Computed values

[detailed balance with unit sticking on RPBE//rev-vdW-DF2] SiH₂(CH₃)₂_ads on molybdenum (110) (remark: the same calculation in rev-vdW-DF2 missed its lab check on binding energies; some starts fell apart, so it may be short-lived): log₁₀ of the desorption rate coefficient in s⁻¹ at 200 °C = 4.4, log₁₀ of the desorption rate coefficient in s⁻¹ at 300 °C = 6.6, log₁₀ of the desorption rate coefficient in s⁻¹ at 400 °C = 8.0